DFT results

Crystal  System  Method  O-Sn-O angle [degrees]
gaseous SnMe2(OMe)2⁺  doublet, cation of: dimethoxodimethyltin  ωB97X-D3(BJ)  94